First-principles data

Formula  System  Theory  Remark  Harmonic frequency [cm^-1]
low-cristobalite SiO2(101) (single-silanol coverage: 4.9 nm⁻²)  band of the skeletal bend at Al bonded to C and three O (mixed with the rock of CH3 bonded to C; one mode per cell) at the reacting site after the step O-SiMe3* + [AlMe2(OiPr)]2 → O-Al2Me3(OiPr)2* + SiMe4 (earlier: SiMe3(NMe2) binds at O-H and loses NMe2 as HNMe2), 1.6 nm² per periodic cell  rev-vdW-DF2  such values missed their lab check in r2SCAN+rVV10; the product may have lower forms; less sure, as it couples to atoms that were held  333